Calculated properties

At the r2SCAN+rVV10 level, Y2CSe [P63/mmc, #194] shows a calculated band-gap energy of 0.17 eV.
At the r2SCAN, against HSE06's band edges level, the Si_V defect in V8BaO21 [P-1, #2] shows a donor transition level below the conduction band minimum of 0.85 eV, a trap depth of the deepest defect level, relative to the nearest band edge of 1.20 eV, a defect acceptor level above the valence band edge of 1.58 eV, a classical barrier for nonradiative carrier capture of 0.13 eV and an acceptor-related photoluminescence band maximum ħω_max of 0.69 eV.
At the r2SCAN+rVV10 level, a (111)-oriented NiNbAs surface [Pnma, #62] (non-spin-polarized) shows an E_vac − E_F of 4.26 eV.
According to DFT-r2SCAN, the (010) surface of Nd2SiS [Cmcm] has a non-dissociative CH4 adsorption energy with the r2SCAN functional of -0.11 eV.
At the DFT-r2SCAN level, SnCdCu2SeS3 [Cm, #8] shows a mass density of 5.04 g/cm3, a formation energy ΔE_cp relative to the most competing phases of 17 meV atom⁻¹ and a cohesive energy of 3.44 eV per atom.
According to r2SCAN+rVV10, Zn4Se3S [R3m] has an E_f of -0.85 eV per atom.
According to DFT-r2SCAN, a (-111)-oriented Ni7CoSi8 surface [P-1, #2] has a non-dissociative N2 adsorption energy with the r2SCAN functional of -0.64 eV.
At the DFT-HSE06 level, MgNa6Cl8 Suzuki phase shows a calculated band-gap energy of 6.74 eV.
According to RPA, on RPBE's structures, a (001)-oriented In3Cd3Zr2 surface [Pmmm, #47] has a CO adsorption energy E_ads calculated within the random-phase approximation (RPA) of -1.51 eV.
According to DFT-r2SCAN, BaCs4I6 [R-3c, #167] has a bulk modulus K of 9 GPa.
At the DFT-r2SCAN level, a (321)-oriented A15 OsNb3 surface [Pm-3n, #223] shows a surface formation energy of 2.89 J m⁻².
According to DFT-r2SCAN, a (310)-oriented Ga2Pt4Na surface [P42/mnm, #136] has an E_vac − E_F of 4.30 eV.
According to r2SCAN+rVV10, Sc3NaSe4 [R-3m, #166] has a mass density of 4.61 g/cm3, a cohesive energy of 4.92 eV per atom and a total DOS at the Fermi energy of 0.448 per eV per atom.
At the DFT-r2SCAN level, a (101)-oriented Cr2ThSi2C surface [P4/mmm, #123] shows a surface formation energy of 1.83 J m⁻².
At the r2SCAN+rVV10 level, a neutral Cd vacancy in SrCd2As2 [P-3m1] (Cd-rich) shows a defect formation enthalpy ΔH_f of 1.82 eV.
At the DFT-HSE06 level, CdHg2TeSe2 [Cmc21, #36] shows a calculated direct band gap of 0.45 eV and a calculated energy gap including spin-orbit interaction of 0.28 eV.
According to HSE06 with spin-orbit coupling where it matters, averaged at 300 K, over all directions, ZnBa2As2 [Ibam, #72] has an average hole effective mass (HSE06) of 0.68 m₀.
At the r2SCAN+rVV10 level, orthorhombic bismuth selenide shows an acceptor ionisation energy in the hydrogen-like model of 5.4 meV, an acceptor Bohr radius of 24.9 angstrom and a static relative permittivity ε_r screening a point charge of 56.7.
At the DFT-r2SCAN level, Sn5Nb6 [Immm, #71] shows a calculated band-gap energy of 0.00 eV. Measurements on it find a band gap of 0 eV (a metal, no gap).
According to DFT-r2SCAN, Mo6ScLa35O72 [P1, #1] has a V/N of 15.9 Å³ per atom.
At the DFT-HSE06 level, Zn4MgTe5 [P3m1, #156] shows a calculated direct band gap of 2.17 eV, a calculated energy gap including spin-orbit interaction of 1.86 eV, a mass density of 5.12 g/cm3 and a formation energy ΔE_cp relative to the most competing phases of 14 meV atom⁻¹.
According to r2SCAN+rVV10, InAuSr [Pnma, #62] has a G of 22 GPa and an elastic modulus (E) of 60 GPa.
According to DFT-r2SCAN, the (02-3) surface of La8Sc7CrO24 [P-1] has a surface formation energy of 1.26 J m⁻².
According to DFT-r2SCAN, GaDy [Cmcm, #63] has a mass density of 8.16 g/cm3, a formation energy ΔE_cp relative to the most competing phases of -41 meV atom⁻¹ and a total DOS at the Fermi energy of 0.55 per eV per atom.